CoPtIr2Ge2Si6 in Pm (-3% biaxial strain in the (001) plane, other dimensions held) was studied in r2SCAN, where its mean distance to the nearest neighbour equals 2.331 Å, its shortest distance from Ge to its first shell of neighbours equals 2.329 Å and its longest distance from Ge to its first shell of neighbours equals 3.045 Å.
2H-LiTaS2 in P6_3/mmc (-1.5% uniaxial strain along [1-100], other dimensions held) was studied in r2SCAN, where its mean distance to the nearest neighbour equals 2.489 Å, its shortest distance from S to its first shell of neighbours equals 2.479 Å and its longest distance from S to its first shell of neighbours equals 2.531 Å.
intermetallic FeGa12 in Im-3 (on the lattice of FeAl12) was studied in r2SCAN, where its mean distance to the nearest neighbour equals 2.661 Å and its mean distance from the Ga site to its 11 nearest neighbours equals 2.759 Å.
BiSF in P6_3mc (on the lattice of BiSeF) was studied in r²SCAN+D3(BJ), where its mean distance to the nearest neighbour equals 2.574 Å and its mean distance from the S site to its 3 nearest neighbours equals 2.759 Å.
Within PBEsol, intermetallic ReAu3Cu in C2/c (-3% biaxial strain in the (100) plane, other dimensions held) is found to have a mean distance to the nearest neighbour of 2.663 Å, a shortest distance from Cu to its first shell of neighbours of 2.643 Å and a longest distance from Cu to its first shell of neighbours of 2.943 Å.
Within r²SCAN+rVV10, Sc6SeTe8 in P3m1 (+2% biaxial strain in the (0001) plane, other dimensions held) is found to have a mean distance to the nearest neighbour of 2.870 Å, a shortest distance from Sc to its first shell of neighbours of 2.670 Å and a longest distance from Sc to its first shell of neighbours of 3.077 Å.
CrFe5Pd2 in I4/mmm (on the lattice of CrFe5Cu2) was studied in PBEsol (remark: doubtful), where its mean distance to the nearest neighbour equals 2.412 Å and its mean distance from the Pd site to its 12 nearest neighbours equals 2.552 Å.
Within HSE06, the magnesium molybdenum nitride Mg3MoN4 in Pmn2_1 (+1.5% biaxial strain in the (010) plane, other dimensions held) is found to have a mean distance to the nearest neighbour of 1.941 Å, a shortest distance from Mo to its first shell of neighbours of 1.839 Å and a longest distance from Mo to its first shell of neighbours of 1.866 Å.
Sc6SnTe4S in C2/m (on the lattice of Sc6GeTe4S) was studied in r2SCAN, where its mean distance to the nearest neighbour equals 2.717 Å and its mean distance from the Sn site to its 6 nearest neighbours equals 2.868 Å.
TiWCSi in R3m (+2.4% biaxial strain in the (0001) plane, other dimensions held) was studied in r2SCAN, where its mean distance to the nearest neighbour equals 2.269 Å, its shortest distance from Ti to its first shell of neighbours equals 2.129 Å and its longest distance from Ti to its first shell of neighbours equals 2.129 Å.
Within HSE06, Sc3GaAl4N8 in Cm (+2% biaxial strain in the (010) plane, other dimensions held) is found to have a mean distance to the nearest neighbour of 1.955 Å, a shortest distance from Ga to its first shell of neighbours of 1.941 Å and a longest distance from Ga to its first shell of neighbours of 2.062 Å.
the zinc indium bismuth selenide Zn3InBiSe6 in R3 (on the lattice of Zn3TlInSe6) was studied in r2SCAN, where its mean distance to the nearest neighbour equals 2.490 Å and its mean distance from the Bi site to its 4 nearest neighbours equals 2.809 Å.
Sc2Al3BN6 in R3 (+3% biaxial strain in the (0001) plane, other dimensions held) was studied in PBEsol, where its mean distance to the nearest neighbour equals 1.838 Å, its shortest distance from B to its first shell of neighbours equals 1.617 Å and its longest distance from B to its first shell of neighbours equals 1.792 Å.
the cesium rhodium nickel sulfide Cs2Rh2NiS4 in Cmme (-2.4% biaxial strain in the (001) plane, other dimensions held) was studied in HSE06, where its mean distance to the nearest neighbour equals 2.479 Å, its shortest distance from Cs to its first shell of neighbours equals 3.309 Å and its longest distance from Cs to its first shell of neighbours equals 4.117 Å.
Mn2Fe3Ni2 in I4mm (-3% biaxial strain in the (110) plane, other dimensions held) was studied in PBEsol (remark: doubtful), where its mean distance to the nearest neighbour equals 2.374 Å, its shortest distance from Ni to its first shell of neighbours equals 2.395 Å and its longest distance from Ni to its first shell of neighbours equals 2.453 Å.
Within PBEsol, the copper cadmium tin sulfide Cu2CdSnS4 in I-42m (on the lattice of Cu2MnSnS4) is found to have a mean distance to the nearest neighbour of 2.289 Å and a mean distance from the Cd site to its 4 nearest neighbours of 2.479 Å.
4H-Ag in P63/mmc (+1.5% shear strain between [1-100] and [11-20]) was studied in r2SCAN, where its mean distance to the nearest neighbour equals 2.872 Å, its shortest distance from Ag to its first shell of neighbours equals 2.872 Å and its longest distance from Ag to its first shell of neighbours equals 2.920 Å.
the hafnium manganese selenide Hf2MnSe4 in C2/m (on the lattice of Hf2MnS4) was studied in r2SCAN, where its mean distance to the nearest neighbour equals 2.548 Å and its mean distance from the Se site to its first shell of neighbours equals 2.599 Å.
In7AlSb8 in Amm2 (-3% uniaxial strain along [010], other dimensions held) was studied in HSE06, where its mean distance to the nearest neighbour equals 2.749 Å, its shortest distance from In to its first shell of neighbours equals 2.781 Å and its longest distance from In to its first shell of neighbours equals 2.842 Å.
Within r2SCAN, intermetallic Hf6SnBi2 in P-62m (+3% uniaxial strain along [0001], other dimensions held) is found to have a mean distance to the nearest neighbour of 2.919 Å, a shortest distance from Bi to its first shell of neighbours of 2.941 Å and a longest distance from Bi to its first shell of neighbours of 3.133 Å.
Lu3Cu3SeS5 in P31m (+1.5% shear strain between [1-100] and [11-20]) was studied in HSE06, where its mean distance to the nearest neighbour equals 2.410 Å, its shortest distance from S to its first shell of neighbours equals 2.301 Å and its longest distance from S to its first shell of neighbours equals 2.367 Å.
the potassium silver gold arsenide K3Ag2AuAs2 in C2/m (+2.4% biaxial strain in the (001) plane, other dimensions held) was studied in r2SCAN, where its mean distance to the nearest neighbour equals 2.906 Å, its shortest distance from As to its first shell of neighbours equals 2.517 Å and its longest distance from As to its first shell of neighbours equals 2.558 Å.
Within r2SCAN, the indium antimonide InSb in Cmcm (+4.5% shear strain between [010] and [100]) is found to have a mean distance to the nearest neighbour of 2.963 Å, a shortest distance from Sb to its first shell of neighbours of 2.855 Å and a longest distance from Sb to its first shell of neighbours of 4.080 Å.
Within r2SCAN, intermetallic Pt7Cu in Fm-3m (+2% uniaxial strain along [111], other dimensions held) is found to have a mean distance to the nearest neighbour of 2.762 Å, a shortest distance from Pt to its first shell of neighbours of 2.762 Å and a longest distance from Pt to its first shell of neighbours of 2.799 Å.